crystal	space group	method	result
AuGaSn3	C2/c	r2SCAN	electron occupation of the 5s subshell per tin atom 1.6; occupied Sn 5s band center relative to the Fermi level -6.89 eV; electron occupation of the 5p subshell per tin atom 2.4; occupied Sn 5p band center relative to the Fermi level -3.29 eV
Ni8IrPt2	P-1	r2SCAN	Ir magnetic moment 0.76 Bohr magnetons; Pt magnetic moment 0.40 Bohr magnetons
TaNbZn4	F-43m	r2SCAN	B_0 163 GPa
Ge3Sb4O12	I-43d	r2SCAN	elastic stiffness constant C11 81.5 GPa; elastic stiffness constant C12 13.9 GPa; elastic stiffness constant C44 40.0 GPa
ZrMoO4	C2/m	r2SCAN+U	magnitude of C_Q(Mo) 4.96 MHz; highest ν_NQR(Mo) 1.46 MHz
K2PdSb2	Cmcm	r2SCAN+rVV10	formation enthalpy -0.57 eV atom⁻¹
C16H12F3NO3	P-1	r2SCAN+rVV10	electron effective mass at 4° from the a axis 9.3 m0; effective mass of electrons (8° from the normal to the a–c plane) 29 m0
Sc4InAlN2	P-6m2	r2SCAN	worst-axis ρ_0λ 137 ×10⁻¹⁶ Ω m²
La2ScIn	P21/m	r2SCAN	avg. Bader vol. (La) 31.2 Å^3; avg. Bader vol. (Sc) 20.4 Å^3; avg. Bader vol. (In) 40.4 Å^3
CsNdNb2O7	P4/mmm	r2SCAN	effective hole mass parallel to the ab plane 1.8 m0
K4IBr2Cl	Imma	r2SCAN+rVV10	electron occupation of the 3p subshell per potassium atom 6.0; K 3p-band center vs. VBM (occupied states) -11.95 eV; electron occupation of the 5p subshell per iodine atom 5.7; I 5p-band center vs. VBM (occupied states) -0.49 eV; electron occupation of the 4p subshell per bromine atom 5.8; Br 4p-band center vs. VBM (occupied states) -0.98 eV
CdPu2O8	C2/m	r2SCAN shifted to the HSE06 gap	refractive index extrapolated to infinite wavelength 2.33; ion-clamped dielectric constant 5.41; refractive index at 589 nm 2.54; Δn(λ → ∞) 0.531; birefringence value (Δn) at λ = 589 nm 0.755; direct absorption edge (α = 1 μm⁻¹) 2.59 eV